First-principles data

| formula | case | theory | remark | result |
|---|---|---|---|---|
| gaseous RuH(CO)3 | name: tricarbonylhydridoruthenium | G0W0@ωB97X-D3(BJ)//ωB97X-D3(BJ) | not checked against measurements | binding energy of occupied level 1, counted from the highest, with levels of like energy grouped 8.8 eV; binding energy of occupied level 2, counted from the highest, with levels of like energy grouped 9.1 eV; binding energy of occupied level 3, counted from the highest, with levels of like energy grouped 9.3 eV; binding energy of occupied level 4, counted from the highest, with levels of like energy grouped 9.6 eV; binding energy of occupied level 5, counted from the highest, with levels of like energy grouped 9.9 eV; binding energy of occupied level 6, counted from the highest, with levels of like energy grouped 10.4 eV |
| reaction Co(iPr-dad)2(g) + AlH(CH3)2(g) → CoAl(s) + 14/3 CH3CCH(g) + 4 HCN(g) + 49/6 H2(g) | iPr-dad: 1,4-diisopropyl-1,4-diazabutadiene | r²SCAN+rVV10//rev-vdW-DF2 | this method missed its lab check, putting depositions too far uphill | reaction energy from total electronic energies 18.23 eV; free energy change of the reaction at 200 °C, 1 bar of each gas 5.68 eV; free energy change of the reaction at 300 °C, 1 bar of each gas 3.53 eV; free energy change of the reaction at 400 °C, 1 bar of each gas 1.37 eV |